{"formula": "NiSi2", "sg": "Fm-3m", "case": "interstitial germanium atom", "xc": "r2SCAN", "remark": "not checked against measurements; the real crystal may never be dilute in its defects", "formation energy relative to the most stable Ge site in the extreme Ni-rich limit, where a native defect has zero formation energy [eV]": 5.16, "formation energy relative to the most stable Ge site in the extreme Si-rich limit, where a native defect has zero formation energy [eV]": 4.41, "formation energy above that of the most favorable Ge site, for chemical potentials at the middle of their allowed range [eV]": 4.79}
{"formula": "TaSi2", "sg": "P6222", "case": "Ge on Si's site", "xc": "r2SCAN", "remark": "not checked against measurements", "formation energy relative to the most stable Ge site in the extreme Ta-rich limit, where a native defect has zero formation energy [eV]": 0.00, "formation energy relative to the most stable Ge site in the extreme Si-rich limit, where a native defect has zero formation energy [eV]": 0.00, "formation energy above that of the most favorable Ge site, for chemical potentials at the middle of their allowed range [eV]": 0.00}
{"formula": "MoSi2", "sg": "I4/mmm", "case": "germanium atom occupying a molybdenum lattice site", "xc": "r2SCAN", "remark": "not checked against measurements; may not be converged with the cell's size", "formation energy relative to the most stable Ge site in the extreme Mo-rich limit, where a native defect has zero formation energy [eV]": 9.13, "formation energy relative to the most stable Ge site in the extreme Si-rich limit, where a native defect has zero formation energy [eV]": 0.27, "formation energy above that of the most favorable Ge site, for chemical potentials at the middle of their allowed range [eV]": 4.70}
{"formula": "NbSi2", "sg": "P6222", "case": "germanium atom occupying a niobium lattice site", "xc": "PBEsol", "remark": "not checked against measurements", "formation energy relative to the most stable Ge site in the extreme Nb-rich limit, where a native defect has zero formation energy [eV]": 6.54, "formation energy relative to the most stable Ge site in the extreme Si-rich limit, where a native defect has zero formation energy [eV]": 0.00, "formation energy above that of the most favorable Ge site, for chemical potentials at the middle of their allowed range [eV]": 3.26}